Crystal; Case; Functional; Remark; Increase in Gibbs energy at 25 °C across the pair of points setting the barrier in ωB97M-V [kJ mol⁻¹]
aqueous-phase oxidation of GeH(SiH3)(OH)-SiH3 (a model cluster for SiGe) with H2O2 at the Ge-Si bond; 3 additional explicit water molecules, 1 M etchant, stepwise oxidation; B3LYP-D4/C-PCM; "this method missed its lab check; ωB97M-V's barriers for Ge and SiGe are far above those from measured etch rates"; 86.0
aqueous cleavage of the Sn-O bond of Sn(OH)3-OSi(OH)3 (a cluster model of a silicate of Sn) by acid hydrolysis with H3O⁺; 3 additional explicit water molecules, 1 M etchant, hydrolysis; B3LYP-D4/C-PCM; "this method missed its lab check; the metal has fewer neighbors than in many solids, so may react far more easily than its film; the metal may hold too few waters; ωB97M-V's barriers on metals are below measured ones; forms with a further bridge, which can be much lower, were left out"; 43.4
aqueous cleavage of the Si-O bond of Si(CH3)-O at a corner of the cage Si4O6, whose other corners bear H (a cluster model of a low-k organosilicate) by HF; 3 additional explicit water molecules, 1 M etchant, associative mechanism; B3LYP-D4/C-PCM; this method missed its lab check; 52.7
Si–N bond cleavage in the silicon oxynitride cluster model Si(OSiH3)(NH2)2-NHSiH3 by OH⁻ in aqueous solution; 3 additional explicit water molecules, 1 M etchant, associative mechanism; B3LYP-D4/C-PCM; "this method missed its lab check; ωB97M-V's Si-N barriers are far below those from measured etch rates"; 60.1
neutral aqueous hydrolysis of Si(OH)F2-H at the Si–H bond; associative pathway in pure water, 3 extra explicit H2O; B3LYP-D4/C-PCM; this method missed its lab check; 78.4
aqueous cleavage of the Sn-O bond of Sn(OH)3-OSn(OH)2CH3 (a cluster model of a tin-oxo resist) by F⁻; 3 extra explicit H2O, [etchant] = 1 M, incoming ligand coordinates to the metal first; B3LYP-D4/C-PCM; "this method missed its lab check; the metal has fewer neighbors than in many solids, so may react far more easily than its film; the metal may hold too few waters; ωB97M-V's barriers on metals are below measured ones; forms with a further bridge, which can be much lower, were left out"; 40.3
aqueous-phase Si–H bond breaking induced by OH⁻ in the Si(GeH3)2F–H cluster representing SiGe; 3 additional explicit water molecules, 1 M etchant, associative mechanism; B3LYP-D4/C-PCM; this method missed its lab check; 49.5
the aqueous cleavage of the Si-N bond of Si(NH2)(OH)2-NH2 (a cluster model of silicon nitride) by HF; 3 further explicit waters, etchant at 1 mol/L, associative path; B3LYP-D4/C-PCM; "this method missed its lab check; ωB97M-V's Si-N barriers are far below those from measured etch rates"; 36.8
rupture of the silicon–oxygen bond of the low-k organosilicate model compound Si(CH3)2(OH)-OH by H3PO4 in an aqueous medium; direct mechanism with no adduct intermediate, 3 additional explicit waters, etchant concentration 1 mol/L; B3LYP-D4/C-PCM; this method missed its lab check; 88.6
the aqueous oxidation of the Ge-H bond of Ge(GeH3)(OH)2-H (a cluster model of germanium) by HO2⁻; 3 further explicit waters, etchant at 1 mol/L, multistep oxidation; B3LYP-D4/C-PCM; "this method missed its lab check; ωB97M-V's barriers for Ge and SiGe are far above those from measured etch rates"; 93.2
aqueous cleavage of the B-O bond of B(OH)2-OSi(OH)3 (a cluster model of borosilicate glass) by F⁻ with NH4⁺; 1 M pre-complexed etchant, +3 explicit H2O, associative route; B3LYP-D4/C-PCM; this method missed its lab check; 53.5
reaction of HF with Si(OH)3–NHSi(CH3)3 (model compound for SiCN) that cleaves the Si–N linkage in aqueous solution; 3 additional explicit water molecules, 1 M etchant, associative mechanism; B3LYP-D4/C-PCM; "this method missed its lab check; ωB97M-V's Si-N barriers are far below those from measured etch rates"; 28.5